Simulation summary

[revPBE] BaIn4Si3 (space group P4/mmm), +2.4% [100] uniaxial strain, lateral dimensions fixed: theoretical energy gap = 0.00 eV
[r2SCAN+SOC] In5Sb3As2 (space group I-4m2), -2.25% biaxial strain in the (001) plane: volume per atom = 31.8 Å³ per atom